Compound; Symmetry; Method; Remark; Transition-state energy for splitting N2 in RPBE [eV]
(0001)-oriented Al8 Ca2 Fe9 surface; R-3m; RPBE; on the Al side of (0001), nearest to Fe, at a higher saddle than the lowest, with the bond at 1.15 Å; -0.28
(01-15)-oriented Ga2 La2 Te1 surface; R-3m; RPBE; on (01−15), next to Ga and La, at a higher saddle than the lowest, with the bond at 1.41 Å; 0.85
(10-14)-oriented C2 Hf1 Np1 surface; R-3m; RPBE; on (10−14), next to C and Np, at a higher saddle than the lowest, with the bond at 1.32 Å; 1.16
(301)-oriented Al8 Si1 surface; I4/mmm; RPBE; on (301), next to Al, at a higher saddle than the lowest, with the bond at 1.28 Å; 1.45
(11-21)-oriented Co1 Cr1 P1 surface; P-62m; RPBE; on the CrP side of (11−21), next to Co and Cr, at a higher saddle than the lowest, with the bond at 1.80 Å; 1.86